{"formula": "Y5Pd2Sn", "sg": "I4/mcm", "xc": "r2SCAN", "palladium electric field gradient (Vzz) [×10²¹ V/m²]": -6.60, "ηQ(Pd)": 0.59, "absolute value of the nuclear quadrupole coupling constant of palladium [MHz]": 105, "highest Pd NQR frequency [MHz]": 29.8, "tin electric field gradient (Vzz) [×10²¹ V/m²]": -1.75, "ηQ(Sn)": 0.00}
{"formula": "Nb₂C", "sg": "Pbcn, no. 60", "xc": "r2SCAN", "niobium electric field gradient (Vzz) [×10²¹ V/m²]": -8.53, "ηQ(Nb)": 0.69, "absolute value of the nuclear quadrupole coupling constant of niobium [MHz]": 66.0, "highest Nb NQR frequency [MHz]": 10.6, "carbon electric field gradient (Vzz) [×10²¹ V/m²]": -0.38, "ηQ(C)": 0.33}
{"formula": "SrP₂O₆", "sg": "P1̄, no. 2", "xc": "r2SCAN", "strontium electric field gradient (Vzz) [×10²¹ V/m²]": -5.27, "ηQ(Sr)": 0.66, "absolute value of the nuclear quadrupole coupling constant of strontium [MHz]": 38.8, "highest Sr NQR frequency [MHz]": 6.24}
{"formula": "Ba₂ScMoO₆", "sg": "P4₂/mnm, no. 136", "xc": "r2SCAN+U", "barium electric field gradient (Vzz) [×10²¹ V/m²]": 1.90, "ηQ(Ba)": 0.00, "absolute value of the nuclear quadrupole coupling constant of barium [MHz]": 10.8, "highest Ba NQR frequency [MHz]": 5.42, "scandium electric field gradient (Vzz) [×10²¹ V/m²]": 3.17, "ηQ(Sc)": 0.37}
{"formula": "K₂Al₂As₂O₇", "sg": "P3̄m1, no. 164", "xc": "r2SCAN", "potassium electric field gradient (Vzz) [×10²¹ V/m²]": 1.06, "ηQ(K)": 0.00, "absolute value of the nuclear quadrupole coupling constant of potassium [MHz]": 1.55, "highest K NQR frequency [MHz]": 0.776, "aluminum electric field gradient (Vzz) [×10²¹ V/m²]": -1.41, "ηQ(Al)": 0.00}
{"formula": "Ni₆Cu₃Zn", "sg": "Cm, no. 8", "xc": "r2SCAN", "zinc electric field gradient (Vzz) [×10²¹ V/m²]": 2.43, "ηQ(Zn)": 0.41, "absolute value of the nuclear quadrupole coupling constant of zinc [MHz]": 7.17, "highest Zn NQR frequency [MHz]": 2.09}
{"formula": "Zr₂NiAl", "sg": "P1̄, no. 2", "xc": "r2SCAN", "nickel electric field gradient (Vzz) [×10²¹ V/m²]": 4.08, "ηQ(Ni)": 0.82, "absolute value of the nuclear quadrupole coupling constant of nickel [MHz]": 16.0, "highest Ni NQR frequency [MHz]": 8.85, "aluminum electric field gradient (Vzz) [×10²¹ V/m²]": -1.58, "ηQ(Al)": 0.04}
{"formula": "Li₃CeBi₂Se₆", "sg": "C2/m, no. 12", "xc": "r2SCAN", "bismuth electric field gradient (Vzz) [×10²¹ V/m²]": 0.95, "ηQ(Bi)": 0.28, "absolute value of the nuclear quadrupole coupling constant of bismuth [MHz]": 9.72, "highest Bi NQR frequency [MHz]": 1.61}
{"formula": "YB₄", "sg": "P4/mbm, no. 127", "xc": "r2SCAN", "yttrium electric field gradient (Vzz) [×10²¹ V/m²]": -2.02, "ηQ(Y)": 0.74}
{"formula": "HfF₄", "sg": "I4₁/amd, no. 141", "xc": "r2SCAN", "hafnium electric field gradient (Vzz) [×10²¹ V/m²]": 16.0, "ηQ(Hf)": 0.00, "absolute value of the nuclear quadrupole coupling constant of hafnium [MHz]": 1304, "highest Hf NQR frequency [MHz]": 279, "fluorine electric field gradient (Vzz) [×10²¹ V/m²]": 6.95, "ηQ(F)": 0.12}
{"formula": "TlAuCl₂F₂", "sg": "C2/c, no. 15", "xc": "r2SCAN+rVV10", "fluorine electric field gradient (Vzz) [×10²¹ V/m²]": 22.5, "ηQ(F)": 0.11}
{"formula": "Ca₃Fe₂Hf₂SiO₁₂", "sg": "I4₁/acd, no. 142", "xc": "r2SCAN+U", "silicon electric field gradient (Vzz) [×10²¹ V/m²]": -0.90, "ηQ(Si)": 0.00}